formula	system	theory	remark	result
V_N near the Al2O3/Al0.25Ga0.75N(0001) interface	4.0 Å into Al0.25Ga0.75N from interface 1, Ga face (0001) of Al0.25Ga0.75N against Al2O3, site bonded to 2 Al + 2 Ga	r2SCAN	one site in one model; shallow levels aren't counted	q(E_F = E_VBM), Al0.25Ga0.75N 3 e; most stable defect charge when the Fermi energy is at the bottom of the Al0.25Ga0.75N conduction band 0.00 e
amorphous Ga2O3	hydroxyl's H at an O vacancy holding two H (charge +2)	r2SCAN	such values missed their lab check, which had only other elements; a learned potential made the glass	magnitude of the ²H NQCC C_Q, 4-site average 0.207 MHz; min abs(C_Q) for ²H over 4 sites 0.157 MHz; unsigned quadrupolar coupling C_Q of the ²H nucleus, greatest value among 4 sites 0.248 MHz; ²H C_Q magnitude std. dev. (1σ, 4 sites) 0.040 MHz
gas-phase dissociative electron attachment e⁻ + Ti(C5Me5)(OMe) → Ti(C5Me5)⁻ + OCH3	-	r2SCAN-D4//ωB97X-D3(BJ)	not checked against measurements; a ground state's spin is unsure	thermochemical threshold at 0 K 4.56 eV
a-SiCN:H with 39 at.% H (modeled as Si36N22C28H54)	reaction Si-N + HCl → Si-Cl + H-N of one molecule with one Si-N bond, at one 1.77 Å bond picked for a low transition state, with the attacked Si bonded to 2 N and 2 C, and the leaving N to 1 H and 2 Si at angles of 116° and 118° to the bond, in the product	r2SCAN+rVV10	the glass is a bond-switching model; the molecule falls apart with no barrier; the attacked bond doesn't fully break	Si–N distance (attacked atom to leaving atom) 2.08 angstrom; distance between the attacked Si and the Cl of the molecule 2.26 angstrom; separation between the incoming molecule's Cl and the transferred H 2.51 angstrom; N(leaving)–H(transferred) distance 1.03 angstrom
reaction W((CH3)3CN)2(N(CH3)2)2* → W((CH3)3CN)2(N(CH3)2)* + N(CH3)2* on Si-terminated tetragonal WSi2(112)	-	RPBE//rev-vdW-DF2	-	forward activation barrier from the adsorbed reactant 0.60 eV; transition-state energy referenced to the vapour-phase reactant 0.52 eV
pristine (0001) facet of α-phase Al2O3	I atom (bonded to Al of the surface) of reacted HfI4 (split into HfI3 (on Al and O) and I (on Al)), surface concentration Γ = 0.73 nm⁻²	r2SCAN ΔSCF on r2SCAN+rVV10 geometries	not checked against measurements; other products may be lower	I 3d5/2 XPS chemical shift referenced to the I atom bonded to Hf in the free HfI4 molecule -2.66 eV; I 3d5/2 XPS shift due to initial-state effects, relative to Hf-bound I in HfI4 vapor -2.27 eV; final-state contribution to the I 3d5/2 core-level shift relative to I bonded to Hf in gas-phase HfI4 -0.39 eV
amorphous InGaZnO4	O atom (bonded to 3 In and 1 Ga; 3.57 Å from the defect) at an O vacancy holding one H (charge +1; as H on metal; the missing O was bonded to 1 In, 1 Ga and 1 Zn; nearest metals Ga at 2.0 Å, In at 2.3 Å, Zn at 2.5 Å, Ga at 2.8 Å and Ga at 3.2 Å)	LAK on r2SCAN geometries	such values missed their lab check; a learned potential made the glass	¹⁷O NMR quadrupolar coupling parameter C_Q 2.06 MHz
vapor-phase elimination of atomic I from POI2 to give POI	-	ωB97M-V//ωB97X-D3(BJ)	not checked against measurements	bond dissociation energy D_0 0.46 eV
bare W(110)	(tert-butylimido)tris(dimethylamido)tantalum adsorbed on a full inhibitor layer of aniline (bound by aniline → C6H6N* + ½ H2; 2.0 per nm²), less one molecule per cell,, 1.48 nm² cell	transition-state theory on r2SCAN+rVV10	not checked against measurements; with estimated vibrations	molecular desorption activation energy from the local Arrhenius slope at 250 °C 2.53 eV; log10(ν_des / s⁻¹) for desorption of the intact molecule at 250 °C 23.8; log10[k_des,mol (s⁻¹)] at 150 °C -6.4; log10[k_des,mol (s⁻¹)] at 250 °C -0.6; log10[k_des,mol (s⁻¹)] at 350 °C 3.3
ring fragment cyclo[CH2CH2CH2CHCH] adsorbed on the Al-terminated Al3Ta(110) facet	-	rev-vdW-DF2	-	nearest surface Al distance from adsorbate C 2.03 angstrom; max. C-C bond length (adsorbate) 1.57 angstrom
isolated system of one neutral boron atom and one neutral selenium atom	lowest state found, φ defined by V(r) = (Z_1Z_2e²/4πε_0r)φ(r)	scalar-relativistic r2SCAN	not checked against measurements	screening function at an interatomic distance of 0.1 Å 0.481; screening function at an interatomic distance of 0.125 Å 0.416; screening function at an interatomic distance of 0.15 Å 0.360; screening function at an interatomic distance of 0.2 Å 0.274; screening function at an interatomic distance of 0.25 Å 0.215; screening function at an interatomic distance of 0.3 Å 0.175
gaseous benzenethiol (PhSH)	C atom (bonded to H and 2 C; C-C 1.39 to 1.40 Å; one of 2 alike), single molecule in vacuum	r2SCAN+rVV10	-	C–H bond length 1.08 angstrom
silicon-I	nearest-neighbor Vac_{Si}–In_{Si} pair, charge -1, spin 1, about D3d symmetry, nucleus: In with 6 Si at 2.83 to 2.85 Å, part of the defect, 2.83 Å from the atom with the most spin	r2SCAN on HSE06 geometries	-	Voronoi spin population of the atom -0.020 electrons
bare NiSi(010), in the setting Pnma, whose b is the shortest axis	surface Ni atom (bonded to 4 Si, and to C and Al of the adsorbate; 0.4 Å above the adsorbate-free surface's top heavy atom) beside intact adsorbed AlEt3, coverage 0.89 per nm²	r2SCAN on r2SCAN+rVV10 geometries	the thin slab distorts; the surface is metastable, as it has a lower form; at best metastable, as a reacted form is lower	ground-state Bader charge of Ni -0.47 e; final-state partial charge on Ni from Bader analysis, including the charge of the core hole -0.09 e
a-In–Ga–Zn–O with cation ratio In:Ga:Zn = 4:1:1	O atom (bonded to 2 In and 2 Zn; 3.74 Å from the defect) at an O vacancy holding two H (charge 0; as two H on metals; the missing O was bonded to 4 In; nearest metals In at 2.2 Å, In at 2.2 Å, In at 2.2 Å, In at 2.3 Å and In at 3.7 Å)	HSE06 on r2SCAN geometries	such values missed their lab check; a learned potential made the glass; includes a lasting rearrangement of the glass	¹⁷O NMR quadrupolar coupling parameter C_Q 2.61 MHz
adsorbed CH3CHO on Al/Rh-terminated RhAl(110)	-	detailed balance with unit sticking on rev-vdW-DF2	this method missed its lab check on binding energies	log10 of the thermal desorption rate constant k_des in s⁻¹ at 200 °C 7.6; log10 of the thermal desorption rate constant k_des in s⁻¹ at 300 °C 9.3; log10 of the thermal desorption rate constant k_des in s⁻¹ at 400 °C 10.6
clean C54-TiSi2(001)	surface Ti atom (bonded to 8 Si, and to N of the adsorbate; 0.2 Å above the adsorbate-free surface's top heavy atom; one of 2 alike) beside intact adsorbed SiH2(NEt2)2, surface concentration Γ = 0.64 nm⁻²	r2SCAN ΔSCF on r2SCAN+rVV10 geometries	its lab check passed, but had no case like this; the thin slab distorts; the surface is metastable, as it has a lower form; partly dissociated, with a bond stretched by over 18%; its calibration, in a metal, may not carry over	Fermi-referenced Ti 2p3/2 XPS binding energy calibrated to a single measured peak 454.14 eV
amorphous SiO2 with 4.1 OH per nm²	band of the bend of CH bonded to two C (the 6th highest in wavenumber of 6 such; one mode per cell) at the reacting site after the step O-H* + SiPh(OMe)3 → O-SiPh(OMe)2* + MeOH, 1.5 nm² cell	rev-vdW-DF2	not checked against measurements; one small patch, and a learned potential made the glass; the product may have lower forms	surface-normal component of the infrared intensity per cell 0.9 km/mol
reaction Al(Cp)* → Al* + (Cp)* on Al-terminated γ-TiAl(110)	-	r2SCAN+rVV10//rev-vdW-DF2	this method puts whole depositions too far uphill; the slab's lower magnetic state isn't used	Δ_rE for separately adsorbed species 1.09 eV
(0001) surface of β-Si3N4 bearing 6.0 NH2 and 6.0 NH per square nanometer	band of the Si-N stretch of NH2 bonded to Si (mixed with the motion of the slab's own bonds; one mode per cell) at the reacting site before the step N-H* + SiMe3Cl → N-SiMe2Cl* + CH4, 1.5 nm² supercell	PBEsol	such values missed their lab check in r2SCAN+rVV10	harmonic frequency 824 cm⁻¹
Ba-doped SrTiO3 perovskite (3 Ba replacing Sr per 4 f.u.)	lowest arrangement found, (001) film at +3% biaxial strain, space group Pmm2	r2SCAN+rVV10	not checked against measurements; for one orientation of the dopants	normalized projection of the VBM onto O atoms 0.99; Ti contribution to the conduction band minimum 0.91; O contribution to the conduction band minimum 0.08
SiHMe3 adsorbed on hydroxylated monoclinic ZrO2(-111), with 4.5 bridging OH per nm²	undissociated, 0.75 molecules/nm²	ωB97M-V//r2SCAN+rVV10	not checked against measurements	energy of adsorption, negative when adsorption is favorable -0.75 eV
the gas-phase silylation TaCl5 + SiHCl3 → Ta(SiCl3)Cl4 + HCl	-	ωB97M-V//ωB97X-D3(BJ)	not checked against measurements	activation enthalpy at 298 K relative to the separated reactants on the singlet surface 151.5 kJ mol⁻¹
superlattice of alternating (110) layers of rock-salt MgO and CaO	3 and 1 cation planes in turn, stress-free, space group Pmmm	DD-PBE0 on r2SCAN+rVV10 geometries	not checked against measurements	calculated bandgap 6.98 eV
gas-phase dissociative electron attachment e⁻ + CH3C≡CH → CH3CC⁻ + H	parent molecule: propyne	PBE0-D3(BJ)//ωB97X-D3(BJ)	not checked against measurements	thermochemical threshold at 0 K 2.97 eV
C dangling bond (backed by three Si) with added SH near the interface of SiO2 on the polar faces of 4H-SiC	in the 4H-SiC, 0.9 Å away from interface 2 with SiO2, C face (000-1)	HSE06	one site in one model	total spin magnetization in charge state 0 0.00 Bohr magnetons
heavily Te-doped 4H-SiC (P6_3mc) with 2.78% substitution on the Si sublattice (1.3×10²¹ cm⁻³)	ordered neutral k-site dopants, 4 C neighbors, undoped-host lattice (r2SCAN), site sym. m, w/o SOC	TASK on r2SCAN geometries	not checked against measurements; another form is close in energy, and other methods may prefer it	calculated centre of gravity of the impurity band in the band gap above the top of the valence band 2.06 eV; calculated low-energy edge of the impurity band in the forbidden gap, measured from the VB top 1.86 eV; calculated upper edge of the in-gap impurity band relative to the VBM 2.28 eV; in-gap impurity band (IB) occupancy 100 %; Te-projected weight of the in-gap impurity band 32 %; in-gap IB weight on the NN atoms of Te 34 %
the gas-phase reaction HfCl3(OMe) → HfCl3 + OMe	-	PBE0-D3(BJ)	not checked against measurements	bond dissociation enthalpy at 298 K 491.0 kJ mol⁻¹; entropy of reaction at 298 K and 1 bar 163 J/(mol K)
elementary step HCOOH* → COOH* + H* on O-covered Ru(0001) with 11.8 preadsorbed O atoms per nm²	1.02 nm² surface supercell	RPBE//rev-vdW-DF2	-	transition-state energy relative to the separately adsorbed products 0.77 eV; transition-state energy referenced to the vapour-phase reactant 1.52 eV; coverage-induced shift of the transition-state energy from its clean-surface value, both relative to the gas phase 1.16 eV
Gd-doped tetragonal (P42/nmc) Hf0.5Zr0.5O2 with Gd on 6.25% of cation sites and compensating vacancies on 1.56% of O sites	polar-phase (111) in-plane lattice, ε_∥ = -3%, this phase in its lowest-energy epitaxial orientation, single quasirandom Hf15Zr15Gd2O63 supercell	LDA	the same calculation in r2SCAN+rVV10 missed its lab check; the tetragonal cell is distorted, and is tetragonal only on average	average low-frequency dielectric constant at constant strain 32.9; zero-frequency out-of-plane permittivity, strain-clamped, with the fourfold axis roughly 55° from the film normal 38.6; smallest eigenvalue of the static ε_r tensor at zero strain change 20.2; intermediate principal static dielectric constant (strain-clamped) 34.5; maximum principal value of the clamped static dielectric tensor (constant strain) 43.9
a-In–Ga–Zn–O with cation ratio In:Ga:Zn = 1:1:2	O atom (bonded to 2 In and 1 Zn; 3.00 Å from the defect) at an O vacancy holding one H (charge -1; as H on metal; the missing O was bonded to 1 In and 2 Zn; nearest metals Zn at 1.6 Å, Zn at 1.9 Å, In at 2.0 Å, Zn at 3.0 Å and Zn at 3.1 Å)	HSE06 on r2SCAN geometries	such values missed their lab check; a learned potential made the glass; it may ionize in a larger cell; metals trap two of the electrons, and in HSE06 such forms are almost never as stable as charge +1	¹⁷O NMR quadrupolar coupling parameter C_Q 5.16 MHz
the gas-phase dissociative electron attachment e⁻ + PtCl2(CO)2 → PtCl(CO)2⁻ + Cl	-	PBE0-D3(BJ)//ωB97X-D3(BJ)	not checked against measurements	thermochemical threshold at 0 K 0.27 eV